derived from perturbation theory for the dielectric response (r²SCAN) predicts that SmInS3 (space group #62) has a maximum principal refractive index n_max of 2.93 and an average transverse effective charge of indium of 3.80 e.

derived from perturbation theory for the dielectric response (r²SCAN) predicts that InSiS3 (space group #162) has a maximum principal refractive index n_max of 2.65 and an average transverse effective charge of indium of 3.30 e.

derived from perturbation theory for the dielectric response (r²SCAN) predicts that Sr4Ti3O10 (space group I4/mmm) has a maximum principal refractive index n_max of 2.27 and a maximum principal-axis Born charge Z* for Ti of 7.05 e.

derived from perturbation theory for the dielectric response (r²SCAN) gives Bi2TiO5 (space group #36) a maximum principal refractive index n_max of 2.29 and a maximum principal-axis Born charge Z* for Ti of 5.30 e.

derived from perturbation theory for the dielectric response (r²SCAN) predicts that α-Y2TiO5 has a maximum principal refractive index n_max of 2.05 and a maximum principal-axis Born charge Z* for Ti of 5.19 e.

derived from perturbation theory for the dielectric response (r²SCAN) predicts that cadmium indium selenide (space group #121) has a maximum principal refractive index n_max of 2.62 and an average transverse effective charge of indium of 2.80 e.

derived from perturbation theory for the dielectric response (r²SCAN) predicts that Ba2SmInSe5 (space group #36) has a maximum principal refractive index n_max of 2.55 and an average transverse effective charge of indium of 2.78 e.

derived from perturbation theory for the dielectric response (r²SCAN) gives NaBiTe2 (space group #227) a maximum principal refractive index n_max of 3.47 and an average transverse effective charge of bismuth of 4.95 e.

derived from perturbation theory for the dielectric response (r²SCAN) predicts that Na2MgSnS4 (space group #10) has a maximum principal refractive index n_max of 2.38 and an average transverse effective charge of tin of 3.77 e.

derived from perturbation theory for the dielectric response (r²SCAN) predicts that Bi4GeTe7 (space group #164) has a maximum principal refractive index n_max of 5.54 and an average transverse effective charge of bismuth of 6.22 e.

derived from perturbation theory for the dielectric response (r²SCAN) predicts that BiScTe3 (space group #160) has a maximum principal refractive index n_max of 4.02 and an average transverse effective charge of bismuth of 4.44 e.

derived from perturbation theory for the dielectric response (r²SCAN) gives In2GeS (space group I-42d) a maximum principal refractive index n_max of 3.61 and an average transverse effective charge of indium of 2.40 e.